tetragonal Co2 Ga1 Y2 (P4/mbm), neutral Ga monovacancy (V_Ga), supercell size: 30 atoms / DFT (PBEsol) (remark: doubtful: it relaxed to a cell whose proportions differ from the given one's by over 8%) / density of states within about 0.4 eV of the Fermi level 0.940 states/eV per atom / spin polarisation near the Fermi level -8.26 % / net spin moment of the cell 3.193 μB / largest spin moment on one atom 0.397 μB
tetragonal Cd1 Cs1 Li1 Te2 (I-4m2) / DFT (PBEsol) / energy of formation -0.89 eV/atom
rhombohedral Fe2 Ni1 Pt1(10-10) slab (R-3m), 4.5-Å-thick slab / r2SCAN meta-GGA (remark: doubtful: it includes the strain energy of another functional's geometry) / surface energy 1.93 J/m2
Sc4MoAl3 (I4/mmm) / HSE03 / bulk modulus 93 GPa
monoclinic Ge2 Se1 Sn1 Te2(010) slab (Cm), 4.2-Å-thick slab / LAK / ionization energy 4.50 eV
monoclinic As1 Ga4 P2 Sb1 (Pm), neutral Sb antisite on the As site (Sb_As), supercell size: 32 atoms / HSE06 hybrid DFT / calculated widest gap near the Fermi level 0.666 eV / calculated gap between filled and empty levels 0.666 eV
orthorhombic As1 Ga2 Sb1(100) slab (Pmn2_1), 10.4-Å-thick slab / r2SCAN meta-GGA / electron affinity 4.00 eV
triclinic Ge2 Hf1 O8 Zr1 (P-1) / r²SCAN+rVV10 / hole mass (harmonic mean over directions) 1.865 m_e
hexagonal Ag5 In1 (P-62m), Ga substitutional on In (Ga_In), 1 out of 6 / DFT (PBEsol) / substitution energy 0.14 eV
Y4Ag2InGa (R-3m) / HSE06 hybrid DFT / density of states within about 0.2 eV of the Fermi level 0.489 states/eV per atom
monoclinic Pb4 S4 Se3 Sn4 Te1 (Cm) / N12 (remark: doubtful: the cells may differ in a second way, such as a distortion that only some of them made, so their differences needn't come from the stated change) / calculated band gap 0.25 eV
cubic Cl3 Mn1 Rb1 (Pm-3m) / DD-PBE0 / calculated widest gap near the Fermi level 6.140 eV / calculated gap between filled and empty levels 6.140 eV / largest spin moment on one atom 4.498 μB; vs measured: Cl3 Mn1 Rb1 (phase not stated): ordered moment 4.2 μB (for Mn, 4.2 K, from (102) magnetic line, neutron diffraction)